## triclinic MgBeCu2F8 [P-1]
DFT-r2SCAN results
remark: doubtful: the cell and its end members may not have kept one structure
ΔE_mix vs. P21/c MgCuF4 and P21/c BeCuF4: 9.048 meV atom⁻¹